formula	symmetry	functional	result	experimental value
Li2NiSn2	No. 141	DFT (r2SCAN)	phonon-limited resistivity at 300 K along the best direction 11.25 μΩ cm; ratio of the highest to the lowest resistivity by direction 1.55; phonon-limited resistivity at 77 K by Ziman's formula in r2SCAN 2.12 μΩ cm; rise of the phonon-limited resistivity with temperature at 300 K in r2SCAN 0.366 % per K; Drude lifetime of the electrons at 300 K in r2SCAN 12.8 fs; plasma energy in r2SCAN 5.48 eV	-
CaNi2Zn3	No. 191	DFT (PBEsol)	phonon-limited resistivity at 300 K along the best direction 6.57 μΩ cm; ratio of the highest to the lowest resistivity by direction 2.42; phonon-limited resistivity at 77 K by Ziman's formula 1.86 μΩ cm; rise of the phonon-limited resistivity with temperature at 300 K 0.36 % per K; Drude lifetime of the electrons at 300 K 14.3 fs; plasma energy in PBEsol 5.64 eV	-
CaRu2As2	No. 139	DFT (PBEsol)	phonon-limited resistivity at 300 K along the best direction 14.17 μΩ cm; ratio of the highest to the lowest resistivity by direction 1.85; phonon-limited resistivity at 77 K by Ziman's formula 3.33 μΩ cm; rise of the phonon-limited resistivity with temperature at 300 K 0.36 % per K; Drude lifetime of the electrons at 300 K 16.5 fs; plasma energy in PBEsol 3.82 eV	-
ZrSi2	No. 63	DFT (PBEsol)	phonon-limited resistivity at 300 K along the best direction 11.73 μΩ cm; ratio of the highest to the lowest resistivity by direction 2.72; phonon-limited resistivity at 77 K by Ziman's formula 1.29 μΩ cm; rise of the phonon-limited resistivity with temperature at 300 K 0.41 % per K; Drude lifetime of the electrons at 300 K 23.9 fs; plasma energy in PBEsol 3.59 eV	-
LiBaPbSn	No. 63	DFT (PBEsol)	phonon-limited resistivity at 300 K along the best direction 27.02 μΩ cm; ratio of the highest to the lowest resistivity by direction 8.52; phonon-limited resistivity at 77 K by Ziman's formula 9.19 μΩ cm; rise of the phonon-limited resistivity with temperature at 300 K 0.34 % per K; Drude lifetime of the electrons at 300 K 6.3 fs; plasma energy in PBEsol 4.36 eV	-
MgAl2	No. 139	DFT (PBEsol)	phonon-limited resistivity at 300 K along the best direction 4.18 μΩ cm; ratio of the highest to the lowest resistivity by direction 1.35; phonon-limited resistivity at 77 K by Ziman's formula 0.57 μΩ cm; rise of the phonon-limited resistivity with temperature at 300 K 0.38 % per K; Drude lifetime of the electrons at 300 K 10.7 fs; plasma energy in PBEsol 10.00 eV	-
Li2Pd3Ag	No. 164	DFT (r2SCAN)	phonon-limited resistivity at 300 K along the best direction 3.13 μΩ cm; ratio of the highest to the lowest resistivity by direction 4.33; phonon-limited resistivity at 77 K by Ziman's formula in r2SCAN 0.69 μΩ cm; rise of the phonon-limited resistivity with temperature at 300 K in r2SCAN 0.363 % per K; Drude lifetime of the electrons at 300 K in r2SCAN 31.9 fs; plasma energy in r2SCAN 6.04 eV	-
HfMoTc2	No. 225	DFT (PBEsol)	phonon-limited resistivity at 300 K along the best direction 13.21 μΩ cm; ratio of the highest to the lowest resistivity by direction 1.00; phonon-limited resistivity at 77 K by Ziman's formula 1.59 μΩ cm; rise of the phonon-limited resistivity with temperature at 300 K 0.38 % per K; Drude lifetime of the electrons at 300 K 22.5 fs; plasma energy in PBEsol 4.06 eV	-
Zr2CN	No. 166	DFT (PBEsol)	phonon-limited resistivity at 300 K along the best direction 11.59 μΩ cm; ratio of the highest to the lowest resistivity by direction 1.01; phonon-limited resistivity at 77 K by Ziman's formula 0.69 μΩ cm; rise of the phonon-limited resistivity with temperature at 300 K 0.48 % per K; Drude lifetime of the electrons at 300 K 10.0 fs; plasma energy in PBEsol 6.49 eV	-
AcPd3	Pm-3m	DFT (PBEsol)	phonon-limited resistivity at 300 K along the best direction 6.60 μΩ cm; ratio of the highest to the lowest resistivity by direction 1.00; phonon-limited resistivity at 77 K by Ziman's formula 1.34 μΩ cm; rise of the phonon-limited resistivity with temperature at 300 K 0.345 % per K; Drude lifetime of the electrons at 300 K 33.3 fs; plasma energy in PBEsol 4.72 eV	-
Ba2Cd	I4/mmm	DFT (r2SCAN)	phonon-limited resistivity at 300 K along the best direction 37.36 μΩ cm; ratio of the highest to the lowest resistivity by direction 1.21; phonon-limited resistivity at 77 K by Ziman's formula in r2SCAN 9.25 μΩ cm; rise of the phonon-limited resistivity with temperature at 300 K in r2SCAN 0.34 % per K; Drude lifetime of the electrons at 300 K in r2SCAN 10.5 fs; plasma energy in r2SCAN 3.43 eV	-
NiPtGe	No. 129	DFT (PBEsol)	phonon-limited resistivity at 300 K along the best direction 10.93 μΩ cm; ratio of the highest to the lowest resistivity by direction 1.35; phonon-limited resistivity at 77 K by Ziman's formula 2.42 μΩ cm; rise of the phonon-limited resistivity with temperature at 300 K 0.35 % per K; Drude lifetime of the electrons at 300 K 33.9 fs; plasma energy in PBEsol 3.48 eV	-
LiCu2Si	No. 225	DFT (PBEsol)	phonon-limited resistivity at 300 K along the best direction 5.23 μΩ cm; ratio of the highest to the lowest resistivity by direction 1.00; phonon-limited resistivity at 77 K by Ziman's formula 0.74 μΩ cm; rise of the phonon-limited resistivity with temperature at 300 K 0.381 % per K; Drude lifetime of the electrons at 300 K 15.8 fs; plasma energy in PBEsol 7.70 eV	-
ZrCuSn	No. 186	DFT (PBEsol)	phonon-limited resistivity at 300 K along the best direction 23.06 μΩ cm; ratio of the highest to the lowest resistivity by direction 4.90; phonon-limited resistivity at 77 K by Ziman's formula 8.61 μΩ cm; rise of the phonon-limited resistivity with temperature at 300 K 0.35 % per K; Drude lifetime of the electrons at 300 K 13.0 fs; plasma energy in PBEsol 2.77 eV	-
CoGe2	Fm-3m	DFT (PBEsol)	phonon-limited resistivity at 300 K along the best direction 17.97 μΩ cm; ratio of the highest to the lowest resistivity by direction 1.00; resistivity at 300 K of a square wire 8 nm wide 28.8 μΩ cm	-
LuAl2Si2	No. 164	DFT (PBEsol)	phonon-limited resistivity at 300 K along the best direction 8.37 μΩ cm; ratio of the highest to the lowest resistivity by direction 10.82; phonon-limited resistivity at 77 K by Ziman's formula 1.69 μΩ cm; rise of the phonon-limited resistivity with temperature at 300 K 0.38 % per K; Drude lifetime of the electrons at 300 K 16.3 fs; plasma energy in PBEsol 5.00 eV	-
tetragonal LaC2	I4/mmm	DFT (PBEsol)	phonon-limited resistivity at 300 K along the best direction 10.96 μΩ cm; ratio of the highest to the lowest resistivity by direction 1.64; phonon-limited resistivity at 77 K by Ziman's formula 1.90 μΩ cm; rise of the phonon-limited resistivity with temperature at 300 K 0.396 % per K; Drude lifetime of the electrons at 300 K 9.8 fs; plasma energy in PBEsol 5.79 eV	-
BaPt2Zn3In6	No. 191	DFT (PBEsol)	phonon-limited resistivity at 300 K along the best direction 17.57 μΩ cm; ratio of the highest to the lowest resistivity by direction 1.57; phonon-limited resistivity at 77 K by Ziman's formula 4.93 μΩ cm; rise of the phonon-limited resistivity with temperature at 300 K 0.344 % per K; Drude lifetime of the electrons at 300 K 14.5 fs; plasma energy in PBEsol 3.82 eV	-
NaSr3N	P63/mmc	DFT (r2SCAN)	phonon-limited resistivity at 300 K along the best direction 11.94 μΩ cm	-
Hf3TaC4	No. 221	DFT (PBEsol)	phonon-limited resistivity at 300 K along the best direction 13.63 μΩ cm; ratio of the highest to the lowest resistivity by direction 1.00; resistivity at 300 K of a square wire 8 nm wide 22.0 μΩ cm	-
CaCd3	No. 221	DFT (PBEsol)	phonon-limited resistivity at 300 K along the best direction 15.91 μΩ cm; ratio of the highest to the lowest resistivity by direction 1.00; resistivity at 300 K of a square wire 8 nm wide 24.8 μΩ cm	-
YbHg3	P63/mmc	DFT (PBEsol)	phonon-limited resistivity at 300 K along the best direction 17.08 μΩ cm; ratio of the highest to the lowest resistivity by direction 1.04; phonon-limited resistivity at 77 K by Ziman's formula 4.08 μΩ cm; rise of the phonon-limited resistivity with temperature at 300 K 0.34 % per K; Drude lifetime of the electrons at 300 K 10.3 fs; plasma energy in PBEsol 5.24 eV	-
LiCd2Bi	No. 123	DFT (r2SCAN)	phonon-limited resistivity at 300 K along the best direction 11.64 μΩ cm; ratio of the highest to the lowest resistivity by direction 1.61; phonon-limited resistivity at 77 K by Ziman's formula in r2SCAN 3.55 μΩ cm; rise of the phonon-limited resistivity with temperature at 300 K in r2SCAN 0.34 % per K; Drude lifetime of the electrons at 300 K in r2SCAN 5.3 fs; plasma energy in r2SCAN 7.68 eV	-
LaB6	No. 221	DFT (PBEsol)	phonon-limited resistivity at 300 K along the best direction 6.90 μΩ cm; ratio of the highest to the lowest resistivity by direction 1.00; phonon-limited resistivity at 77 K by Ziman's formula 1.00 μΩ cm; rise of the phonon-limited resistivity with temperature at 300 K 0.45 % per K; Drude lifetime of the electrons at 300 K 23.7 fs; plasma energy in PBEsol 5.47 eV	plasma energy = 4.3 eV (single crystal, unscreened, interband contribution separated, reflectivity)